Q: What does optB88-vdW give for Tl-site Pb (Pb$_{\mathrm{Tl}}$) in sodium yttrium thallium bromide Na$_{2}$YTlBr$_{6}$ (R3) (1-in-4 replacement)?
A: The net spin moment of the cell is 0.999 μB and the largest spin moment on one atom is 0.325 μB.

Q: What does r²SCAN+rVV10 give for Si-site Cd (Cd$_{\mathrm{Si}}$) in cubic perovskite strontium metasilicate (1-in-8 replacement)?
A: The calculated widest gap near the Fermi level is 2.615 eV and the calculated gap between filled and empty levels is 0.486 eV.

Q: What does GGA-PBEsol give for TaNb$_{3}$Ir$_{5}$ intermetallic (Imm2)?
A: The energy of formation is -0.5 eV/atom.

Task: estimate the r²SCAN result for a (11$\bar{2}$0) slab of SrMgZn$_{2}$ intermetallic (R$\bar{3}$m) (6.9 Å thick film).
Answer: work function 3.6 eV

Task: estimate the PET-OMAD-S (machine-learned potential) result for a neutral Al-on-Ag antisite in Au4AgZn2Al (R-3m) (32-atom cell, from the pure elements).
Answer: defect formation energy -0.6 eV

Task: estimate the HSE result for the (101) surface of NbCrN (P4/nmm) (8.3 Å film) (remark: doubtful: it includes the strain energy of another functional's geometry).
Answer: surface energy 3.8 J/m2

Task: estimate the r²SCAN result for Sr3Cu4As4 (P-3m1).
Answer: density of states within about 0.4 eV of the Fermi level 0.362 states/eV per atom

Q: What does HSE give for Mg2ZrRh (I4/mmm) (remark: doubtful: it includes the strain energy of another functional's geometry)?
A: The energy of formation is -0.5 eV/atom.

Task: estimate the r²SCAN result for a (001) slab of Nb$_{2}$Pt$_{3}$ intermetallic (Immm) (14.2 Å thick film).
Answer: density of states within about 0.2 eV of the Fermi level 1.073 states/eV per atom

Q: What does HSE give for rhombohedral antimony (R$\bar{3}$m)?
A: The bulk modulus is 39 GPa.
Experiment gives it a bulk modulus of 39.8 GPa.

Q: What does AM05 give for Sn-site Ga (Ga$_{\mathrm{Sn}}$) in Sn$_{6}$SiO$_{8}$ (I$\bar{4}$m2) (1-in-12 replacement)?
A: The net spin moment of the cell is 0.996 μB and the largest spin moment on one atom is 0.312 μB.

Q: What does SCAN+rVV10 give for the (110) surface of CaLaS2 (P4/mmm) (17.2 Å film)?
A: The density of states within about 0.2 eV of the Fermi level is 0.300 states/eV per atom.

Q: What does r²SCAN give for the barium lanthanum oxide Ba$_{3}$La$_{4}$O$_{9}$ (R3)?
A: The energy of formation is -3.4 eV/atom.

Task: estimate the PET-OMAD-S (machine-learned potential) result for Al4As6GaIn (Cm).
Answer: bulk modulus 64 GPa

Q: What does r²SCAN give for MgPd$_{2}$Cu intermetallic (P4/mmm)?
A: The lattice constant a is 4.244 Å and the lattice constant c is 3.153 Å.

Q: What does GGA-PBEsol give for O-site P (P$_{\mathrm{O}}$) (next to 1 Ga) in calcium manganese gallium oxide Ca$_{2}$MnGaO$_{5}$ (Cm) (1-in-20 replacement)?
A: The substitution energy is 4.7 eV.

Q: What does HSE give for a (101) slab of Ti$_{3}$Mo$_{2}$Al intermetallic (P4/mmm) (12.1 Å thick film)?
A: The work function is 3.5 eV.

Task: estimate the GGA-PBEsol result for a slab cut parallel to the (100) plane of Pt$_{4}$Ni$_{5}$ intermetallic (slab thickness ca. 8 Å, Miller indices {110} in the underlying cubic lattice, Cu substitution at the outermost Ni positions).
Answer: work function 5.0 eV

Q: What does GGA-PBEsol give for PtSiGe (P4/mmm)?
A: The calculated band gap is 0.0 eV.

Task: estimate the optB88-vdW result for Ta3In (Pm-3n).
Answer: volume 19 Å³/atom

Task: estimate the MACE-MPA-0 (machine-learned potential) result for a neutral Sb vacancy in Hf5Co2Sb (Fmmm) (32-atom cell, from the pure elements).
Answer: defect formation energy 3.4 eV

Task: estimate the GGA-PBEsol result for N substituting for S in β-HgS (F-43m) (1 in 16).
Answer: substitution energy 3.3 eV

Q: What does GGA-PBEsol give for the (001) surface of TiRuO4 (P21/c) (7.3 Å film)?
A: The work function is 5.4 eV.

Task: estimate the HSE12s+SOC result for titanium ditelluride (P6$_{3}$mc).
Answer: density of states within about 0.2 eV of the Fermi level 0.314 states/eV per atom